## Ac4Ra3O9 [No. 146], metal: Li
r²SCAN results
reduction limit against Li: 0.45 V
capacity for Li of the first step of reduction: 31 mAh/g